Computed values

NbW2Cr intermetallic (F-43m, No. 216) by DFT-r2SCAN → average QTAIM charge of Nb 0.75 e, average QTAIM charge of W -0.48 e, average QTAIM charge of Cr 0.21 e
C13H13N3O (Pc, No. 7) by r²SCAN+rVV10 → average atomic basin volume of carbon from Bader analysis 9.9 Å3, average atomic basin volume of hydrogen from Bader analysis 6.2 Å3, average atomic basin volume of oxygen from Bader analysis 17.7 Å3, average atomic basin volume of nitrogen from Bader analysis 14.2 Å3
Ni2IrSn4 intermetallic (C2/m, No. 12) by DFT-r2SCAN → atomic volume 18.6 Å3/atom
La2Pd3PtZn4 (P-4m2) by DFT-r2SCAN → spectral width of the hyperbolic regime 0.00 eV, average imaginary part of the interband relative permittivity (800–2500 nm) 43
CaAg2SnS4 (I222) by r²SCAN shifted to the HSE06 gap → theoretical onset–gap separation (E_onset − E_gap) 1.30 eV, photon energy at which the direct absorption coefficient reaches 10 μm⁻¹ 3.27 eV, α_dir(589 nm) 0.057 per μm, η_max of an ideal 0.5 μm thick solar cell (direct transitions only) 5.5 %
Ca6N2Te3 (R-3c) by r²SCAN+rVV10 shifted to the HSE06 gap → photon energy at which the direct absorption coefficient reaches 1 μm⁻¹ 3.20 eV, theoretical onset–gap separation (E_onset − E_gap) 0.35 eV, photon energy at which the direct absorption coefficient reaches 10 μm⁻¹ 3.40 eV, α_dir(589 nm) 0.00 per μm, η_max of an ideal 0.5 μm thick solar cell (direct transitions only) 3.1 %
sodium vanadium chloride (Na2VCl5) (C2/m, No. 12) by r²SCAN+U+rVV10 → E_hull 62 meV/atom, calculated density 2.30 g/cc
iron vanadium telluride (FeVTe3) (P2_1/m, No. 11) by r²SCAN+rVV10 → modulus of the Fe atomic spin moment with SO coupling 3.04 μB, modulus of the V atomic spin moment with SO coupling 1.59 μB
Au5Sb4 (I4/m) by r²SCAN+rVV10 → N(EF) including spin-orbit coupling 0.47 per eV per atom
yttrium molybdenum carbide (Y5Mo2C7) (Cmmm, No. 65) by DFT-r2SCAN → average QTAIM charge of Y 1.72 e, average QTAIM charge of Mo 0.78 e, average QTAIM charge of C -1.45 e
Ca2MnCr2O8·2H2O (P-1, No. 2) by r²SCAN+U → enthalpy of formation -2.02 eV atom⁻¹
Sr3PtP4 (Immm) by DFT-r2SCAN → real part of the dielectric function at 633 nm 9.0, imaginary part of the relative permittivity at 633 nm 15
CaNb2O(P4O13)(P2O7) (C2/m, No. 12) by DFT-r2SCAN → average QTAIM charge of Ca 1.70 e, average QTAIM charge of Nb 2.99 e, average QTAIM charge of P 3.90 e, average QTAIM charge of O -1.48 e
Zn2MnTa2O8 (C2/c) by r²SCAN+U → C46 -0.4 GPa
niobium telluride (NbTe2) (R-3m, No. 166) by r²SCAN+rVV10 → niobium 4d occupation number per atom 4.3, normalized first moment of the occupied Nb 4d projected density of states about EF -2.37 eV, tellurium 5s occupation number per atom 1.8, normalized first moment of the occupied Te 5s projected density of states about EF -11.17 eV, tellurium 5p occupation number per atom 4.2, normalized first moment of the occupied Te 5p projected density of states about EF -2.81 eV
RbGa3Cl8 (C2/m) by DFT-HSE06 → theoretical band gap 5.07 eV